Computed values

r2SCAN+rVV10 with HSE06 band edges gives cubic GaAs(110) deposited on cubic BeS(110) a VBO (GaAs − BeS) of 2.04 eV and a CBO (GaAs − BeS) of -0.735 eV.
r2SCAN+rVV10 with HSE06 band edges gives cubic BaZrO3(100) deposited on orthorhombic BaTiO3(100) a VBO (BaZrO3 − BaTiO3) of -0.260 eV and a CBO (BaZrO3 − BaTiO3) of 0.904 eV.
r2SCAN+rVV10 with HSE06 band edges gives rhombohedral Fe2O3(0001) deposited on rhombohedral ZnGeO3(0001) a VBO (Fe2O3 − ZnGeO3) of 1.37 eV and a CBO (Fe2O3 − ZnGeO3) of 0.351 eV.
r2SCAN+rVV10 with HSE06 band edges gives R-3c InF3(01-12) on P-4m2 Ga2AsP(100) [zincblende (110)] a VBO (InF3 − Ga2AsP) of -5.17 eV and a CBO (InF3 − Ga2AsP) of -0.497 eV.
r2SCAN+rVV10 with HSE06 band edges gives P3121 GeO2(10-11) on Fm-3m BaS(100) a VBO (GeO2 − BaS) of -2.14 eV and a CBO (GeO2 − BaS) of 0.224 eV.
Experiment gives the interface of GaN with TiO2 a valence band offset of 0.09 eV (GaN's edge is the higher, oxidised Ti film, XPS) and a conduction band offset of 0.34 eV (GaN's edge is the higher, oxidised Ti film, XPS). r2SCAN+rVV10 with HSE06 band edges predicts that cubic GaN(100) deposited on TiO2(100) [P42/mnm] has a VBO (GaN − TiO2) of 0.235 eV and a CBO (GaN − TiO2) of -0.135 eV.
r2SCAN+rVV10 with HSE06 band edges gives cubic KZnF3(100) deposited on cubic SrTiO3(100) a VBO (KZnF3 − SrTiO3) of -1.96 eV and a CBO (KZnF3 − SrTiO3) of 1.08 eV.
r2SCAN+rVV10 with HSE06 band edges predicts that cubic ZnS(110) deposited on orthorhombic Rb2PtS2(013), coincidence cell 3 has a VBO (ZnS − Rb2PtS2) of -1.68 eV and a CBO (ZnS − Rb2PtS2) of -0.688 eV.
r2SCAN+rVV10 with HSE06 band edges gives I4/mmm Bi2O2Se(112) on Pmn21 AgCd2GaS4(110) a VBO (Bi2O2Se − AgCd2GaS4) of -0.0539 eV and a CBO (Bi2O2Se − AgCd2GaS4) of -1.33 eV.
r2SCAN+rVV10 with HSE06 band edges gives hexagonal BeO(0001)B deposited on orthorhombic Si2N2O(110), coincidence cell 3 a VBO (BeO − Si2N2O) of -2.79 eV and a CBO (BeO − Si2N2O) of 0.157 eV.
r2SCAN+rVV10 with HSE06 band edges gives cubic Na2S(111) deposited on cubic GaP(111)B a VBO (Na2S − GaP) of -1.04 eV and a CBO (Na2S − GaP) of 0.331 eV.
r2SCAN+rVV10 with HSE06 band edges predicts that hexagonal MoSe2(0001) deposited on rhombohedral CrCl3(0001) has a VBO (MoSe2 − CrCl3) of 2.77 eV and a CBO (MoSe2 − CrCl3) of 0.260 eV.
r2SCAN+rVV10 with HSE06 band edges gives tetragonal SrWO4(001) deposited on cubic SrTiO3(100) a VBO (SrWO4 − SrTiO3) of -1.98 eV and a CBO (SrWO4 − SrTiO3) of 0.635 eV.
r2SCAN+rVV10 with HSE06 band edges predicts that hexagonal PrBr3(10-10) deposited on rhombohedral RbYS2(10-14) (remark: 4f levels left out) has a VBO (PrBr3 − RbYS2) of -1.10 eV and a CBO (PrBr3 − RbYS2) of -0.0116 eV.
r2SCAN+rVV10 with HSE06 band edges predicts that hexagonal WSe2(0001) deposited on cubic BeSe(110) has a VBO (WSe2 − BeSe) of 1.33 eV and a CBO (WSe2 − BeSe) of -0.591 eV.
r2SCAN+rVV10 with HSE06 band edges gives P4/nmm PbBrF(001) on Fm-3m PbTe(100) a VBO (PbBrF − PbTe) of -3.13 eV and a CBO (PbBrF − PbTe) of -0.251 eV.
r2SCAN+rVV10 with HSE06 band edges predicts that cubic BaSnO3(100) deposited on monoclinic V2Se9(110) has a VBO (BaSnO3 − V2Se9) of -1.56 eV and a CBO (BaSnO3 − V2Se9) of -0.507 eV.
r2SCAN+rVV10 with HSE06 band edges predicts that Fm-3m NaCl(100) on Imma MgB7(010) has a VBO (NaCl − MgB7) of -3.73 eV and a CBO (NaCl − MgB7) of 0.799 eV.
r2SCAN+rVV10 with HSE06 band edges gives R-3c Al2O3(0001) on Fm-3m LuN(100) a VBO (Al2O3 − LuN) of -3.95 eV and a CBO (Al2O3 − LuN) of 3.18 eV.
r2SCAN+rVV10 with HSE06 band edges gives cubic RbI(110) deposited on orthorhombic Sr2PdO3(001) a VBO (RbI − Sr2PdO3) of -1.71 eV and a CBO (RbI − Sr2PdO3) of 0.865 eV.
r2SCAN+rVV10 with HSE06 band edges predicts that cubic NaF(100) deposited on rhombohedral InGaZnO4(11-20) has a VBO (NaF − InGaZnO4) of -3.04 eV and a CBO (NaF − InGaZnO4) of 2.81 eV.
r2SCAN+rVV10 with HSE06 band edges gives rock-salt LiF(100) deposited on orthorhombic Bi2GeO5(100), coincidence cell 2 a VBO (LiF − Bi2GeO5) of -1.87 eV and a CBO (LiF − Bi2GeO5) of 6.45 eV.
r2SCAN+rVV10 with HSE06 band edges predicts that cubic ScF3(110) deposited on cubic GaAs(110) has a VBO (ScF3 − GaAs) of -6.17 eV and a CBO (ScF3 − GaAs) of 1.32 eV.
r2SCAN+rVV10 with HSE06 band edges predicts that cubic SrF2(111) deposited on 4H-CdBr2(0001) [4H polytype] has a VBO (SrF2 − CdBr2) of -1.43 eV and a CBO (SrF2 − CdBr2) of 3.75 eV.